Compound	Case	Functional	Remark	Result
Si(111)-2×2 with adatoms plus rest atoms, clean	C atom (bonded to H and 2 C, and to Si of the surface; one of 2 alike) of intact adsorbed aniline, surface concentration Γ = 0.65 nm⁻²	HSE06 ΔSCF on r2SCAN+rVV10 geometries	not checked against measurements; the real surface's full reconstruction is left out	core-level C 1s binding-energy shift (relative to C bonded to H and 2 C in gaseous aniline, a mean over 2 such atoms) -0.92 eV
amorphous HfO2 with 6.7 F per nm²	C atom (bonded to 3 H and Ga, and to Hf of the surface) of intact adsorbed GaMe3, coverage 0.84 per nm²	r2SCAN ΔSCF on r2SCAN+rVV10 geometries	not checked against measurements; one small patch, and a learned potential made the glass; the surface is metastable, as it has a lower form	core-level C 1s binding-energy shift (relative to C bonded to 3 H and Ga in gaseous GaMe3) -0.20 eV; initial-state part of the C 1s shift (relative to C bonded to 3 H and Ga in gaseous GaMe3) 1.19 eV; final-state (screening) part of the C 1s shift (relative to C bonded to 3 H and Ga in gaseous GaMe3) -1.39 eV
a-SiO2 functionalized with OH at 4.1 groups/nm²	C atom (in a molecule with no bond to the surface; bonded to 2 H, N and C) of intact adsorbed HNEtMe, surface concentration Γ = 0.69 nm⁻²	HSE06 ΔSCF on r2SCAN+rVV10 geometries	not checked against measurements; one small patch, and a learned potential made the glass; the surface is metastable, as it has a lower form; at best metastable, as a reacted form is lower	core-level C 1s binding-energy shift (relative to C bonded to 2 H, N and C in gaseous HNEtMe) 0.13 eV
a-Al2O3 functionalized with OH at 7.2 groups/nm²	C atom (in a molecule with no bond to the surface; bonded to O and Ru; one of 3 alike) of intact adsorbed tricarbonyl(1,3-cyclohexadiene)ruthenium, surface concentration Γ = 0.90 nm⁻²	PBEsol ΔSCF on r2SCAN+rVV10 geometries	not checked against measurements; one small patch, and a learned potential made the glass; the surface is metastable, as it has a lower form	core-level C 1s binding-energy shift (relative to C bonded to O and Ru in gaseous Ru(chd)(CO)3) -0.32 eV
bare Ir(111)	C atom (in C5H4; bonded to 2 C, and to 2 Ir of the surface) of the adsorbed product of the step C5H5* → C5H4* + H* (earlier: Cp is adsorbed alone), coverage 0.98 per nm²	RPBE ΔSCF on r2SCAN+rVV10 geometries	not checked against measurements; the product may have lower forms	core-level C 1s binding-energy shift (relative to C bonded to H and 2 C in gaseous CpH, C-C 1.35 to 1.46 Å, after adding the adsorbate-free surface's work function) -0.78 eV
hydroxylated anatase TiO2(001) surface (4.7 terminal OH/nm²)	C atom (in C6H19N2Si, which has no bond to the surface; bonded to 3 H and N; C-N 1.46 Å) of reacted SiMe2(NMe2)2 (turned into C6H19N2Si (with H from the slab, with no bond to the surface)), surface concentration Γ = 0.78 nm⁻²	r2SCAN ΔSCF on r2SCAN+rVV10 geometries	not checked against measurements; the real surface's full reconstruction is left out; other products may be lower	core-level C 1s binding-energy shift (relative to C bonded to 3 H and N in gaseous SiMe2(NMe2)2) 0.09 eV
NH2- and NH-covered beta-phase Si3N4(0001) (6.0 and 6.0 per nm², respectively)	C atom (in a molecule with no bond to the surface; bonded to 3 H and C; one of 4 alike) of intact adsorbed Zr(NEtMe)4, surface concentration Γ = 0.67 nm⁻²	PBEsol ΔSCF on r2SCAN+rVV10 geometries	not checked against measurements	core-level C 1s binding-energy shift (relative to C bonded to 3 H and C in gaseous Zr(NEtMe)4) -0.83 eV
bare Ru(0001)	C atom (bonded to 2 H, O and C; one of 3 alike) of intact adsorbed (3-aminopropyl)triethoxysilane, coverage 0.63 per nm²	RPBE ΔSCF on r2SCAN+rVV10 geometries	not checked against measurements	core-level C 1s binding-energy shift (relative to C bonded to 2 H, O and C in gaseous APTES, after adding the adsorbate-free surface's work function) -0.37 eV
clean m-ZrO2(-111)	C atom (bonded to 3 H and N; one of 4 alike) of intact adsorbed Zr(NEtMe)4, surface concentration Γ = 0.75 nm⁻²	r2SCAN ΔSCF on r2SCAN+rVV10 geometries	not checked against measurements	core-level C 1s binding-energy shift (relative to C bonded to 3 H and N in gaseous Zr(NEtMe)4, a mean over 4 such atoms) -0.67 eV; initial-state part of the C 1s shift (relative to C bonded to 3 H and N in gaseous Zr(NEtMe)4, a mean over 4 such atoms) 0.42 eV; final-state (screening) part of the C 1s shift (relative to C bonded to 3 H and N in gaseous Zr(NEtMe)4, a mean over 4 such atoms) -1.09 eV
bare Co(0001)	C atom (in CH3; bonded to 3 H, and to 3 Co of the surface) of the adsorbed product of the step GaMe3 → GaMe2* + Me*, coverage 1.19 per nm²	PBEsol ΔSCF on r2SCAN+rVV10 geometries	not checked against measurements; the product may have lower forms	core-level C 1s binding-energy shift (relative to C bonded to 3 H and Ga in gaseous GaMe3, after adding the adsorbate-free surface's work function) -0.64 eV
SiO2 on the (0001) and (000-1) surfaces of 4H-SiC	C atom (bonded to 3 Si at 1.86 to 1.95 Å and 1 P at 1.89 Å; bonded to the added P; 1.4 Å into the 4H-SiC from the interface at the Si face (0001) of 4H-SiC) at a Si dangling bond (backed by three C) with P in place of the Si (charge 0; 0.6 Å into the 4H-SiC from the interface at the Si face (0001) of 4H-SiC) in a stack	r2SCAN ΔSCF on HSE06 geometries	atoms' shifts narrowly missed their lab check; one small model of the interface	core-level C 1s binding-energy shift (relative to the mean line inside the 4H-SiC without the defect) 0.50 eV
bare Pt(111) slab	C atom (in CH3; bonded to 3 H, and to Pt of the surface; one of 2 alike) of reacted InMe3 (split into CH3In (on Pt) and 2 × CH3 (on Pt)), surface concentration Γ = 0.94 nm⁻²	PBEsol ΔSCF on r2SCAN+rVV10 geometries	not checked against measurements; other products may be lower	core-level C 1s binding-energy shift (relative to C bonded to 3 H and In in gaseous InMe3, after adding the adsorbate-free surface's work function) -0.56 eV
Ge(100)(2×1) with 0.5 ML OH and 0.5 ML H paired on each dimer, with OH confined to one side of the row	C atom (in C2H5Zn; bonded to 2 H, C and Zn) of the adsorbed product of the step O-H* + ZnEt2 → O-ZnEt* + C2H6, surface concentration Γ = 0.78 nm⁻²	HSE06 ΔSCF on r2SCAN+rVV10 geometries	not checked against measurements; the product may have lower forms	core-level C 1s binding-energy shift (relative to C bonded to 2 H, C and Zn in gaseous ZnEt2) -1.05 eV